First-principles data

| crystal | system | functional | remark | result |
|---|---|---|---|---|
| amorphous In-Ga-Zn oxide (In:Ga:Zn = 2:1:3) | In atom (bonded to 6 O at 2.15 to 2.36 Å), defect-free, quenched sample 4 | HSE06 on r²SCAN geometries | such values missed their lab check, which had only other elements; a learned potential made the glass | ¹¹⁵In quadrupolar coupling constant C_Q 203 MHz |
| amorphous indium gallium oxide with an atomic In:Ga ratio of 3:1 | In atom (bonded to 6 O; 3.27 Å from the defect) at interstitial H (charge -1; as H on metal; nearest metals In at 1.9 Å, In at 2.0 Å, Ga at 2.7 Å, In at 3.2 Å and In at 3.2 Å) | HSE06 on r²SCAN geometries | such values missed their lab check, which had only other elements; a learned potential made the glass; usually not the lowest form at this charge; includes a lasting rearrangement of the glass; the sign means little, as η is near 1 | ¹¹⁵In quadrupolar coupling constant C_Q -298 MHz |
| amorphous In-Ga-Zn-O (In:Ga:Zn = 1:1:4) | In atom (bonded to 5 O; 3.80 Å from the defect) at an O vacancy with one H 4.2 Å away (charge -1; as H on metal; the missing O was bonded to 1 In and 3 Zn; the metals nearest to the vacant site are Ga at 1.5 Å, In at 1.8 Å, Zn at 2.5 Å, Zn at 2.6 Å and Zn at 3.3 Å) | HSE06 on r²SCAN geometries | such values missed their lab check, which had only other elements; a learned potential made the glass; metals trap two of the electrons, and in HSE06 such forms are almost never as stable as charge +1 | ¹¹⁵In quadrupolar coupling constant C_Q -55 MHz |
| amorphous indium gallium oxide with an atomic In:Ga ratio of 1:5 | In atom (neighbours O at 2.07, 2.09, 2.10, 2.11 and 2.33 Å; nearest metal Ga at 2.99 Å; 2.66 Å from the defect) at interstitial H (charge +1; as a hydroxyl; nearest metals Ga at 2.3 Å, In at 2.4 Å, Ga at 2.5 Å, In at 2.7 Å and Ga at 2.8 Å) | r²SCAN | such values missed their lab check, which had only other elements; a learned potential made the glass | ¹¹⁵In quadrupolar coupling constant C_Q 221 MHz; EFG tensor asymmetry 0.31 |
| amorphous In-Ga-Zn-O (In:Ga:Zn = 4:1:1) | In atom (bonded to 5 O; 3.50 Å from the defect) at interstitial H (charge -1; as H on metal; nearest metals In at 1.9 Å, In at 2.0 Å, In at 2.7 Å, In at 2.9 Å and In at 3.5 Å) | HSE06 on r²SCAN geometries | such values missed their lab check, which had only other elements; a learned potential made the glass; usually not the lowest form at this charge | ¹¹⁵In quadrupolar coupling constant C_Q -86 MHz |
| amorphous indium gallium oxide with an atomic In:Ga ratio of 1:1 | In atom (bonded to 6 O; 2.91 Å from the defect) at interstitial H (charge +1; as a hydroxyl; nearest metals Ga at 2.4 Å, Ga at 2.4 Å, In at 2.8 Å, In at 2.9 Å and Ga at 3.0 Å) | HSE06 on r²SCAN geometries | such values missed their lab check, which had only other elements; a learned potential made the glass; includes a lasting rearrangement of the glass | ¹¹⁵In quadrupolar coupling constant C_Q 39 MHz |
| amorphous In-Ga-Zn-O (In:Ga:Zn = 1:4:1) | In atom (bonded to 5 O; 3.86 Å from the defect) at an O vacancy (charge +2; the missing O was bonded to 1 In and 2 Ga; nearest metals In at 1.8 Å, Ga at 2.2 Å, Ga at 2.5 Å, In at 3.2 Å and Ga at 3.5 Å) | r²SCAN | such values missed their lab check, which had only other elements; a learned potential made the glass; includes a lasting rearrangement of the glass | ¹¹⁵In quadrupolar coupling constant C_Q 257 MHz; EFG tensor asymmetry 0.33 |
| amorphous indium zinc oxide with an atomic In:Zn ratio of 1:2 | In atom (bonded to 5 O at 2.07 to 2.28 Å) (the higher in coupling of 2 such), defect-free, quenched sample 6 | r²SCAN | such values missed their lab check, which had only other elements; a learned potential made the glass; the sign means little, as η is near 1 | ¹¹⁵In quadrupolar coupling constant C_Q 282 MHz; EFG tensor asymmetry 0.92 |
| amorphous InGaZnO4 | In atom (with a share of the trapped electrons; neighbours O at 2.17, 2.22 and 2.23 Å; nearest metal Zn at 2.58 Å; 1.42 Å from the defect) at an O vacancy with one H 2.7 Å away (charge -1; as H on metal; the missing O was bonded to 1 In and 3 Zn; the metals nearest to the vacant site are In at 1.4 Å, Zn at 2.2 Å, Zn at 2.4 Å, Zn at 3.0 Å and In at 3.2 Å) | LAK on r²SCAN geometries | such values missed their lab check, which had only other elements; a learned potential made the glass; metals trap two of the electrons, and in HSE06 such forms are almost never as stable as charge +1; includes a lasting rearrangement of the glass | ¹¹⁵In quadrupolar coupling constant C_Q -299 MHz; EFG tensor asymmetry 0.42 |
| amorphous In-Ga oxide (In:Ga = 1:2) | In atom (bonded to 6 O at 2.06 to 2.36 Å), defect-free, quenched sample 3 | r²SCAN | such values missed their lab check, which had only other elements; a learned potential made the glass | ¹¹⁵In quadrupolar coupling constant C_Q -287 MHz; EFG tensor asymmetry 0.88 |
| amorphous indium zinc oxide with an atomic In:Zn ratio of 2:1 | In atom (bonded to 5 O at 2.11 to 2.30 Å), defect-free, quenched sample 4 | HSE06 on r²SCAN geometries | such values missed their lab check, which had only other elements; a learned potential made the glass; the sign means little, as η is near 1 | ¹¹⁵In quadrupolar coupling constant C_Q 244 MHz |
| amorphous In-Ga-Zn-O (In:Ga:Zn = 1:3:2) | In atom (bonded to 5 O at 2.02 to 2.59 Å), defect-free, quenched sample 6 | r²SCAN | such values missed their lab check, which had only other elements; a learned potential made the glass | ¹¹⁵In quadrupolar coupling constant C_Q -237 MHz; EFG tensor asymmetry 0.42 |
| amorphous In-Ga-Zn-O (In:Ga:Zn = 2:3:1) | In atom (bonded to 6 O; 3.24 Å from the defect) at interstitial H (charge -1; as H on metal; nearest metals Ga at 1.5 Å, Ga at 2.5 Å, Ga at 2.7 Å, In at 2.9 Å and In at 3.2 Å) | r²SCAN | such values missed their lab check, which had only other elements; a learned potential made the glass; usually not the lowest form at this charge; the sign means little, as η is near 1 | ¹¹⁵In quadrupolar coupling constant C_Q -115 MHz; EFG tensor asymmetry 0.95 |
| amorphous indium zinc oxide with an atomic In:Zn ratio of 5:1 | In atom (bonded to 5 O; 2.91 Å from the defect) at interstitial H (charge -1; as H on metal; nearest metals In at 1.9 Å, In at 2.0 Å, In at 2.9 Å, In at 3.1 Å and In at 3.3 Å) | HSE06 on r²SCAN geometries | such values missed their lab check, which had only other elements; a learned potential made the glass; usually not the lowest form at this charge; includes a lasting rearrangement of the glass; the sign means little, as η is near 1 | ¹¹⁵In quadrupolar coupling constant C_Q -186 MHz |
| amorphous In-Ga-Zn-O (In:Ga:Zn = 10:1:1) | In atom (bonded to 6 O; to 5 O without the defect; 3.57 Å from the defect) at an O vacancy (charge 0; the missing O was bonded to 3 In; nearest metals In at 2.1 Å, In at 2.2 Å, In at 2.8 Å, In at 3.6 Å and In at 3.6 Å) | r²SCAN | such values missed their lab check, which had only other elements; a learned potential made the glass; it may ionize in a larger cell; includes a lasting rearrangement of the glass | ¹¹⁵In quadrupolar coupling constant C_Q 220 MHz; EFG tensor asymmetry 0.54 |
| amorphous In-Ga-Zn-O (In:Ga:Zn = 3:2:1) | In atom (bonded to 6 O; 3.77 Å from the defect) at an O vacancy (charge +2; the missing O was bonded to 1 In, 1 Ga and 1 Zn; nearest metals Ga at 2.1 Å, Zn at 2.1 Å, In at 2.2 Å, Ga at 3.1 Å and Ga at 3.3 Å) | r²SCAN | such values missed their lab check, which had only other elements; a learned potential made the glass; the sign means little, as η is near 1 | ¹¹⁵In quadrupolar coupling constant C_Q 277 MHz; EFG tensor asymmetry 0.94 |